Calculated properties

PET-OMat-S (machine-learned potential) run on HfTa2Co4Ge2Si2 (space group Immm, #71) finished: cell volume per atom = 13.7 Å³ per atom